Calculations on HfBaP₂ (#166) with DFT (PBEsol) yield a density of states within about 0.2 eV of the Fermi energy of 0.190 states/eV per atom and a ⟨vF⟩ of 5.628 10⁵ m/s. With HISS, we obtain for In₄Cr (#229) a density of states within about 0.2 eV of the Fermi energy of 0.120 states/eV per atom. Calculations on Ti6O (P-31m) (-1% biaxial strain in the (11-20) plane) with DFT (r2SCAN) yield a density of states within about 0.2 eV of the Fermi energy of 0.674 states/eV per atom, a strain energy of 2.328 meV per atom and a mean biaxial stress (tension positive) of -2.547 GPa. With hybrid DFT (HSE06), we obtain for Cd₅La (#191) (with the lattice vectors of LaAg₅) a density of states within about 0.2 eV of the Fermi energy of 0.342 states/eV per atom. Calculations on MoTa₇ (#65) (-1.6% (010) biaxial strain) with hybrid DFT (HSE06) yield a density of states within about 0.2 eV of the Fermi energy of 0.953 states/eV per atom, a strain energy of 8.031 meV per atom and a mean biaxial stress (tension positive) of -5.060 GPa. Calculations on Al₂In₃Ta₃ (#189) with vdW-DF3-opt2 yield a density of states within about 0.2 eV of the Fermi energy of 0.531 states/eV per atom. Calculations on Cd2Cu (P4/mmm) with DFT (r2SCAN) yield a density of states within about 0.2 eV of the Fermi energy of 0.217 states/eV per atom, a ħω_p (directional average) of 8.444 eV, an unscreened plasma energy in the basal plane of 8.524 eV, a Drude plasma energy ħω_p along the c axis of 8.282 eV, an orientation-averaged ρλ product of 10.48 10⁻¹⁶ Ω m² and a basal-plane ρλ of 10.32 10⁻¹⁶ Ω m². With HSEsol, we obtain for ordered W₀.₈Mo₀.₂C (#38) a density of states within about 0.2 eV of the Fermi energy of 0.108 states/eV per atom. With HISS, we obtain for Ta₂Se₅ (#65) a density of states within about 0.2 eV of the Fermi energy of 0.316 states/eV per atom. With rSCAN, we obtain for Mg2TiCd (P4/mmm) (remark: not the ground state) a density of states within about 0.2 eV of the Fermi energy of 0.498 states/eV per atom, a ⟨vF⟩ of 4.777 10⁵ m/s, a spin polarization near the Fermi level of -11.86 % and a highest spin magnetic moment among all atomic sites of 1.373 Bohr magnetons. Calculations on NbWMoC3 (Cm) with DFT (PBEsol) yield a density of states within about 0.2 eV of the Fermi energy of 0.479 states/eV per atom, a G_VRH of 208.2 GPa, an isotropic Young's modulus in the Voigt–Reuss–Hill (VRH) scheme of 521.4 GPa, a ħω_p (directional average) of 4.258 eV, an orientation-averaged ρλ product of 11.57 10⁻¹⁶ Ω m² and a Poisson's ratio from the Hill-averaged bulk and shear moduli of 0.252. Calculations on CaIr₂SiPb (#107) with DFT (r2SCAN) yield a density of states within about 0.2 eV of the Fermi energy of 0.272 states/eV per atom. Calculations on NiAu2In4 (R-3m) with AM05 yield a density of states within about 0.2 eV of the Fermi energy of 0.419 states/eV per atom. With rev-vdW-DF2, we obtain for Ti2PtN (R-3m) a density of states within about 0.2 eV of the Fermi energy of 0.588 states/eV per atom and a ⟨vF⟩ of 3.400 10⁵ m/s. Calculations on Ti2IrCu5 (C222) with DFT (PBEsol) yield a density of states within about 0.2 eV of the Fermi energy of 0.576 states/eV per atom, a G_VRH of 67.64 GPa, an isotropic Young's modulus in the Voigt–Reuss–Hill (VRH) scheme of 180.7 GPa, a Poisson's ratio from the Hill-averaged bulk and shear moduli of 0.335, an isotropic aggregate VP of 5.271 km/s and a polycrystalline shear wave velocity of 2.623 km/s. With DFT (PBEsol), we obtain for AgRh₅ (#123) (4 GPa) a density of states within about 0.2 eV of the Fermi energy of 1.269 states/eV per atom. With DFT (LDA), we obtain for SrCuAsF (P4/nmm) (+1.12% shear strain between [100] and [001]) a density of states within about 0.2 eV of the Fermi energy of 0.379 states/eV per atom. With DFT (r2SCAN), we obtain for Pd₂Al (#139) a density of states within about 0.2 eV of the Fermi energy of 0.348 states/eV per atom and a ⟨vF⟩ of 7.475 10⁵ m/s. Calculations on CuPt₅Mg₂ (#139) with LDA (VWN) yield a density of states within about 0.2 eV of the Fermi energy of 0.594 states/eV per atom. Calculations on Ir₂B (#58) with hybrid DFT (HSE06) yield a density of states within about 0.2 eV of the Fermi energy of 0.291 states/eV per atom. With vdW-DF-cx, we obtain for TiZrHfSe₆ (#149) (1.5 GPa) a density of states within about 0.2 eV of the Fermi energy of 0.211 states/eV per atom. Calculations on Cu₄Pd₃Ir (#123) (with the lattice vectors of IrPd₃Zn₄) with r2SCAN+SOC yield a density of states within about 0.2 eV of the Fermi energy of 1.060 states/eV per atom. With HSE06+D3(BJ), we obtain for HfTe₂ (#186) (6 GPa) a density of states within about 0.2 eV of the Fermi energy of 0.270 states/eV per atom. With r2SCAN-L, we obtain for BaGeSb (#187) (with the lattice vectors of BaGeAs) a density of states within about 0.2 eV of the Fermi energy of 0.489 states/eV per atom. With PBEsol+D3(BJ), we obtain for ZnBa₂Ge (#38) (with the lattice vectors of Ba₂SnGe) a density of states within about 0.2 eV of the Fermi energy of 0.901 states/eV per atom and a ⟨vF⟩ of 2.132 10⁵ m/s. Calculations on GaNi₂Y₂ (#71) (+1.5% (001) biaxial strain) with OFR2 yield a density of states within about 0.2 eV of the Fermi energy of 0.671 states/eV per atom, a strain energy of 3.708 meV per atom and a mean biaxial stress (tension positive) of 2.309 GPa. Calculations on HfZrAu2 (P4mm) with hybrid DFT (HSE06) yield a density of states within about 0.2 eV of the Fermi energy of 0.416 states/eV per atom and a ⟨vF⟩ of 5.357 10⁵ m/s. With DFT (PBEsol), we obtain for Ag₅MgSr (#119) (uniaxial [001] strain of -1.5%) a density of states within about 0.2 eV of the Fermi energy of 0.389 states/eV per atom, a strain energy of 1.471 meV per atom and a uniaxial stress (tension positive) of -1.644 GPa. Calculations on AlMo₂ (#139) with r2SCAN-L yield a density of states within about 0.2 eV of the Fermi energy of 0.842 states/eV per atom and a ⟨vF⟩ of 3.262 10⁵ m/s. With DFT (r2SCAN), we obtain for Ti₂Zr₂GeSi (#99) a density of states within about 0.2 eV of the Fermi energy of 0.827 states/eV per atom. Calculations on Ga3SbTe2 (P-3m1) with SCAN yield a density of states within about 0.2 eV of the Fermi energy of 0.355 states/eV per atom. Calculations on V (#223) with N12-SX yield a density of states within about 0.2 eV of the Fermi energy of 0.371 states/eV per atom.